C6H8N2O2 [P21/c, #14] / rVV10 / wavenumber of the lowest-lying optical phonon at the Brillouin zone centre (negative if imaginary): 48.20 cm⁻¹